DFT results

CoZn2Br6 (space group #72) was studied in r2SCAN+U+rVV10, where its mean Bader basin volume (Zn) equals 13.7 Å³, its mean Bader basin volume (Co) equals 13.8 Å³ and its mean Bader basin volume (Br) equals 37.7 Å³.
BaNi2Sb2 (space group C2/m) was studied in r2SCAN, where its mean Bader basin volume (Ba) equals 26.9 Å³, its mean Bader basin volume (Ni) equals 15.7 Å³ and its mean Bader basin volume (Sb) equals 28.9 Å³.
AgPtY2 (space group #225) was studied in r2SCAN, where its mean Bader basin volume (Y) equals 15.5 Å³, its mean Bader basin volume (Pt) equals 32.0 Å³ and its mean Bader basin volume (Ag) equals 25.7 Å³.
Within r2SCAN, In3Ag8Sr (space group #160) is found to have a mean Bader basin volume (Sr) of 18.4 Å³, a mean Bader basin volume (Ag) of 19.9 Å³ and a mean Bader basin volume (In) of 24.0 Å³.
Within r2SCAN+U, Fe3O5B ludwigite (space group #55) is found to have a mean Bader basin volume (Fe) of 8.8 Å³, a mean Bader basin volume (B) of 1.6 Å³ and a mean Bader basin volume (O) of 12.4 Å³.
In8Sr19N7 (space group #225) was studied in r2SCAN+rVV10, where its mean Bader basin volume (Sr) equals 21.6 Å³, its mean Bader basin volume (In) equals 48.1 Å³ and its mean Bader basin volume (N) equals 20.9 Å³.
Within r2SCAN, ZnRhNi2N (space group #123) is found to have a mean Bader basin volume (Ni) of 10.7 Å³, a mean Bader basin volume (Rh) of 15.1 Å³, a mean Bader basin volume (Zn) of 12.1 Å³ and a mean Bader basin volume (N) of 7.4 Å³.
MgNaK2Br5 (space group #36) was studied in r2SCAN+rVV10, where its mean Bader basin volume (K) equals 21.5 Å³, its mean Bader basin volume (Na) equals 9.7 Å³, its mean Bader basin volume (Mg) equals 6.3 Å³ and its mean Bader basin volume (Br) equals 41.6 Å³.
Ba2Mg16Zn (space group R3m) was studied in r2SCAN, where its mean Bader basin volume (Ba) equals 32.0 Å³, its mean Bader basin volume (Mg) equals 24.0 Å³ and its mean Bader basin volume (Zn) equals 36.9 Å³.
Within r2SCAN, RbSrZnF6 (space group Imma) is found to have a mean Bader basin volume (Rb) of 26.6 Å³, a mean Bader basin volume (Sr) of 16.7 Å³, a mean Bader basin volume (Zn) of 7.4 Å³ and a mean Bader basin volume (F) of 15.9 Å³.
Within r2SCAN, In3MgCa2 (space group #69) is found to have a mean Bader basin volume (Ca) of 15.8 Å³, a mean Bader basin volume (Mg) of 11.0 Å³ and a mean Bader basin volume (In) of 39.5 Å³.
Within r2SCAN, PtPd2Ni (space group #123) is found to have a mean Bader basin volume (Ni) of 10.6 Å³, a mean Bader basin volume (Pd) of 14.4 Å³ and a mean Bader basin volume (Pt) of 17.0 Å³.